the reaction NH3* + F* → NH2* + HF* on Al-terminated Al3Ta(110) by optB88-vdW//rev-vdW-DF2 (remark: the same calculation in rev-vdW-DF2 missed its lab check; a lower minimum lies just before the saddle) → activation energy relative to the separately adsorbed reactants 1.44 eV
model SiOCH: methylated a-SiO2, 2.8 Si-CH3 nm⁻², 1.4 OH nm⁻², reaction [C2H3O2]* + HfCl4 → Cl* + [C2H3O2]HfCl3 at a full inhibitor layer of acetic acid (bound by AcOH + OH* → C2H3O2* + H2O; 0.7 per nm²), 1.45 nm² supercell by optB88-vdW//r2SCAN+rVV10 (remark: not checked against measurements; one patch of a glass that a learned potential made; the slab may have a lower form) → transition-state energy relative to the separated reactants 0.11 eV, energy barrier with respect to the adsorbed state 1.20 eV, E(adsorbed products) − E(separated reactants) -0.57 eV, ΔE_r for non-interacting reactants going to non-interacting products 0.09 eV
SnCl2⁺ + H + 2e⁻ channel in electron ionization of gaseous SnHCl2 by PBE0-D3(BJ)//ωB97X-D3(BJ) (remark: not checked against measurements) → reaction threshold energy from thermochemistry at 0 K 10.87 eV
C2H6 adsorbed on 4H-SiC(0001), with one OH on each top Si atom, coverage 1.02 per nm², intact by r2SCAN+rVV10 (remark: an idealized termination) → surface distortion energy 0.00 eV, adsorbate strain energy (distortion/interaction analysis) 0.00 eV, interaction energy (E_int) of the distorted fragments, adsorbate and surface -0.21 eV, adsorption energy contribution from nonlocal vdW correlation -0.14 eV
bare (110) face of tungsten, reaction MoO2Cl2 → MoOCl2* + O* at a full inhibitor layer of pyridine (bound by pyridine → C5H4N* + ½ H2; 4.7 per nm²), less one molecule per cell,, 1.48 nm² supercell by optB88-vdW//r2SCAN+rVV10 (remark: not checked against measurements; the inhibitors move aside, over an unknown barrier) → E(adsorbed products) − E(separated reactants) -4.17 eV
Ga2O3 in the amorphous phase, Ga atom (bonded to 5 O; to 6 O without the defect; 2.59 Å from the defect) at interstitial H (charge -1; as H on metal; nearest metals Ga at 1.6 Å, Ga at 1.7 Å, Ga at 2.5 Å, Ga at 2.6 Å and Ga at 3.2 Å) by r2SCAN (remark: not checked against measurements; a learned potential made the glass; usually not the lowest form at this charge; without the cell's charged background, about 0.2 eV higher per unit of positive charge; with the core hole its sign may differ) → initial-state chemical shift of the Ga 1s binding energy from its mean in the defect-free film -0.04 eV, Ga 1s BE shift (initial state only, same atom, defective minus pristine) -0.07 eV
monoclinic (P21/c) Hf0.5Zr0.5O2 with Lu on 6.25% of the cation sites and compensating vacancies on 1.56% of the O sites, stress-free, one quasi-random Hf15Zr15Lu2O63 cell by LDA → mean strain-clamped static permittivity, electronic plus ionic 18.1, lowest principal clamped static permittivity ε^S 15.1, intermediate principal value of the clamped static dielectric tensor 18.8, ε_max^S (static, largest principal value) 20.3
gaseous B(vinyl)2⁻, anion of: divinylboron by ωB97M-V//ωB97X-D3(BJ) → ground-state multiplicity 3
gas-phase dissociative electron attachment e⁻ + GaCl(OEt) → GaCl⁻ + OEt by PBE0-D3(BJ)//ωB97X-D3(BJ) (remark: not checked against measurements; a structure keeps a stray imaginary mode) → reaction threshold energy from thermochemistry at 0 K 1.11 eV
melt-quenched amorphous InGaZnO4 (quench rate 270 K/ps), O atom (bonded to 1 In and 2 Ga; 3.26 Å from the defect) at an O vacancy (charge +2; the missing O was bonded to 3 In and 1 Ga; nearest metals In at 2.0 Å, In at 2.2 Å, Ga at 2.8 Å, In at 2.8 Å and In at 3.5 Å) by r2SCAN (remark: such values missed their lab check; a learned potential made the glass; the structure isn't a minimum in HSE06; includes a lasting rearrangement of the glass) → ¹⁷O NMR quadrupolar coupling parameter C_Q 5.68 MHz, asymmetry parameter of the nuclear quadrupole interaction 0.41
inward diffusion of N at the Al/Ni-terminated NiAl(110) surface, 1.4 N atoms/nm², from its most stable site up to 2.15 Å deep to that 2.15 to 4.3 Å deep by r2SCAN+rVV10 on rescaled rev-vdW-DF2 geometries (remark: not checked against measurements) → overall electronic energy barrier (w/o ZPVE) 1.17 eV
reaction 3 Rh(Me-amd)(CO)2(g) + 4/3 Si3H8(g) → Rh3Si4(s) + 3/2 CH3CHNCH3(g) + 3/2 CH3NCCH2(g) + 3 HCN(g) + 6 CO(g) + 25/3 H2(g), Me-amd: N,N'-dimethylacetamidinate by CCSD(T) with measured sublimation enthalpies and rev-vdW-DF2's formation energy of the solid → 298 K reaction enthalpy 1.25 eV
TiN(111), with a full layer of O in the places of the next N, surface Ti atom (bonded to 3 O and 3 N; 0.9 Å below the surface's top heavy atom; one of 12 alike) by r2SCAN ΔSCF on r2SCAN+rVV10 geometries (remark: its lab check passed, but had no case like this; an idealized termination) → binding energy offset of the titanium 2p3/2 photoemission peak from the substrate's own peak 0.66 eV, initial-state contribution to the Ti 2p3/2 core-level shift relative to the substrate peak 0.79 eV, screening component of the substrate-referenced titanium 2p3/2 binding-energy shift -0.13 eV
polar orthorhombic Hf0.5Zr0.5O2 (space group 29) with cation-site La at 12.5% and compensating O vacancies on 3.12% of the O sublattice, (111) thin film under 0% biaxial strain, one quasirandom Hf14Zr14La4O62 supercell by r2SCAN+rVV10 → volumetric mass density 7.907 g/cm3, effective frequency of the polar phonons 263 cm^-1
reaction Co(CO)3(NO)(g) + 2 SiH3N(CH3)2(g) → CoSi2(s) + 2 CH3NCH2(g) + 3 CO(g) + 4 H2(g) + NO(g) by rev-vdW-DF2 (remark: this method missed its lab check, putting depositions too far uphill) → electronic contribution to the reaction energy 5.04 eV, ΔG_rxn (200 °C, each gas at 1 bar) 0.13 eV, ΔG_rxn (300 °C, each gas at 1 bar) -0.75 eV, ΔG_rxn (400 °C, each gas at 1 bar) -1.64 eV
Ca2Pd3Ge (space group No. 166) by PBEsol (remark: not checked against measurements) → (ħω_p,a)² 11.9 eV², square of the intraband plasma energy along the c axis 30.1 eV²